First-principles data

Crystal; Space group; Case; Method; Remark; Change in volume per atom [%]
PbTe3; P4/nmm; phosphorus at the tellurium position (next to 6 Te), substitution level 1/24; r2SCAN meta-GGA; -; -0.687
Ba3Hf2BiO9; P-3; Y substituting for Ba (site 2 of 2), 1 in 9; DFT (PBEsol); -; -0.101
Mg2Mo3O8; P63mc; La substituting for Mo, 1 in 6; r2SCAN meta-GGA; doubtful: the reference from which the result counts may be unsound; 3.687
SeS2; P1; I substituting for S (site 1 of 4), 12.5% I; r2SCAN+D3(BJ); -; 3.377
ZrMnGe2; P4/nmm; V substituting for Mn, 1 in 8; r2SCAN meta-GGA; doubtful: the reference from which the result counts may be unsound; 2.906
In7Te10; R32; titanium at the tellurium position (site 5 of 5), substitution level 1/20; r2SCAN meta-GGA; -; -7.940
InPd2Zr3; P4/mmm; cadmium at the indium position, substitution level 1/4; r2SCAN meta-GGA; -; -0.190
ytterbium monoarsenide; Fm-3m; yttrium at the ytterbium position, substitution level 1/16; r2SCAN meta-GGA; -; 0.228
4Hc-tantalum(IV) selenide; -; hafnium at the tantalum position (site 1 of 2), substitution level 1/16; r2SCAN+D3(BJ); doubtful: the cells may differ in a second way, such as a distortion that only some of them made, so their differences needn't come from the stated change; 1.058
rhombohedral aluminium trifluoride; -; chlorine at the fluorine position, substitution level 1/24; HSE06 hybrid DFT; doubtful: two programs disagree under PBEsol; 2.983
Sc4InAl2N7; R-3m; Zn substituting for Al, 25% Zn; r2SCAN meta-GGA; doubtful: the cells may differ in a second way, such as a distortion that only some of them made, so their differences needn't come from the stated change; 2.588
InYb3C; Pm-3m; germanium at the carbon position, substitution level 1/7; r2SCAN meta-GGA; -; 4.796